DFT results

amorphous InGaZnO4, Ga atom (bonded to 4 O; 2.75 Å from the defect) at interstitial H (charge -1; as a hydroxyl; nearest metals In at 2.6 Å, Zn at 2.6 Å, Ga at 2.7 Å, Ga at 2.8 Å and In at 3.0 Å) by r2SCAN (remark: not checked against measurements; a learned potential made the glass; metals trap two of the electrons, and in HSE06 such forms are almost never as stable as charge +1; includes a lasting rearrangement of the glass; without the cell's charged background, about 0.2 eV higher per unit of positive charge; with the core hole its sign may differ) -> Ga 1s XPS binding energy shift (initial-state approximation) referenced to the mean of all Ga sites in the defect-free film 0.07 eV, initial-state Ga 1s core-level binding energy shift relative to the same atom in the defect-free structure -0.13 eV